DFT results

In7AlAs8 (space group F-43m), (311) surface by r2SCAN+rVV10 -> specific surface energy 0.87 J/m²
La3Ir2Cu (space group Pnma), (101) surface by r2SCAN meta-GGA -> specific surface energy 0.85 J/m²
double perovskite MoZnSr2O6 (space group I4/m) by HSE06 with spin-orbit coupling where it matters, at 300 K -> conduction-band DOS effective mass from HSE06 3.34 mₑ
La7YNb24O72 (space group P1) by r2SCAN meta-GGA -> heat of formation -3.12 eV per atom
Ga7CuAs6Te2(001) slab (space group P-4m2) by r2SCAN meta-GGA (remark: may be polar) -> specific surface energy 1.07 J/m²
Sn2PdK (space group Cmcm), neutral vacancy on the Sn sublattice by r2SCAN meta-GGA -> change in total supercell magnetisation on introducing a vacancy 0.00 μ_B
Sn2CdBeAs4 (space group I-4) by r2SCAN meta-GGA -> bulk modulus K 61 GPa
nickel perchlorate (space group R-3) by r2SCAN+U+rVV10 -> calculated density 3.15 g/cm³, energy above the lowest-energy combination of other phases 66 meV per atom
wadeite-type TiK2Si3O9 by r2SCAN+rVV10 -> electron effective mass m* 5.45 mₑ
pseudobrookite-type TiSc2O5(110) slab, on: anion by r2SCAN+U -> adsorption energy of atomic hydrogen on a surface anion 0.33 eV
Ga4GeSb2Te(102) slab (space group I-4) by r2SCAN meta-GGA -> specific surface energy 0.59 J/m²
Cu3TlSe2 (space group C2/m) by r2SCANh -> V/N 19.8 Å³/atom
Li12ZnFe3H4P8O32 (space group P-1) by r2SCAN+U -> calculated density 3.16 g/cm³, energy above the lowest-energy combination of other phases 33 meV per atom
Ag24NbSb7S32 (space group Cm), (100) surface by r2SCAN meta-GGA -> specific surface energy 0.18 J/m²
C54 TiSi2 (space group Fddd) by r2SCAN with the RPA's correction -> RPA-corrected mean E_vac for a set of vacancies 2.41 eV
L21 AlTaCo2 by r2SCAN meta-GGA -> calculated density 10.45 g/cm³, energy above the lowest-energy combination of other phases -103 meV per atom, cohesive energy of the solid 5.73 eV per atom, density of states at the Fermi level 0.19 per eV per atom